Simulation summary

formula, system, theory, remark, first vertical ionization energy [eV], AIE (cation rearranges) [eV], EA (vertical) [eV]
gaseous Mo(SiMe3)F5, name: pentafluoro(trimethylsilyl)molybdenum, PBE0-D3(BJ)//ωB97X-D3(BJ), not checked against measurements; the neutral has a lower form, 9.50, 6.29, 2.35